Compound  Symmetry  Functional  Remark  Enthalpy of mixing ΔH_mix from the Cm end members Cu2ZnIn2Se5 and Cu2ZnIn2S5 [meV atom⁻¹]
Cu2ZnIn2Se2S3  Cm  DFT (r2SCAN)  -  6.987
Cu2ZnIn2Se4S  Cm  r2SCAN0  doubtful: it includes the strain energy of another functional's geometry  3.767